{"formula": "RbMo3S3", "sg": "P63/m", "xc": "G0W0 from r2SCAN", "remark": "a lower bound", "G0W0 hole lifetime at 2 eV [fs]": 32.9, "G0W0 hole inelastic mean free path at 2 eV [nm]": 6.3}